First-principles data

## monoclinic ZnWO4 in P2/c, niobium replacing tungsten (NbW), 1 in 4
optB88-vdW results
total magnetic moment per cell: 0.962 μB
maximum spin magnetic moment on a single atom: 0.097 μB

## CsRbRe2N4F4 in C2
DFT-PBEsol results
remark: doubtful
computed energy gap: 1.09 eV